First-principles data

Cd2Ta3O8 (C2/m) | r2SCAN | crystallographic density D_x 8.575 g/cc | avg. NN distance r_NN 2.039 Å | lattice constant a 11.75 Å | cell length b 6.042 Å | cell length c 5.266 Å | β angle of the conventional unit cell 111.9 degrees